DFT results

crystal	symmetry	theory	result
LiClF6	No. 148	HSE	density 2.237 g/cm3; mean distance to the closest neighbouring atom 1.815 Å; a 8.703 Å; c-axis length 5.309 Å; mean distance between the lithium site and the 12 closest atoms 2.747 Å
Mg2SiS4	No. 164	HSE	density 2.444 g/cm3; mean distance to the closest neighbouring atom 2.259 Å; a 7.360 Å; c-axis length 5.937 Å; average S-site bond length (first coordination sphere) 2.134 Å